First-principles data

r2SCAN+rVV10 predicts that BaCeAgSe₂S in Cmcm has a field gradient Vzz (Ag) of -1.91 ×10²¹ V/m², a field gradient's asymmetry (Ag) of 0.51, a field gradient Vzz (Ba) of -1.35 ×10²¹ V/m², a field gradient's asymmetry (Ba) of 0.40, a quadrupole coupling size (Ba) of 7.70 MHz and a highest NQR line (Ba) of 3.95 MHz.

r2SCAN+U predicts that ZrW₄O₁₂ in I4/mmm has a field gradient Vzz (Zr) of -1.95 ×10²¹ V/m², a field gradient's asymmetry (Zr) of 0.00, a quadrupole coupling size (Zr) of 8.32 MHz, a highest NQR line (Zr) of 2.50 MHz, a field gradient Vzz (W) of -18.1 ×10²¹ V/m² and a field gradient's asymmetry (W) of 0.10.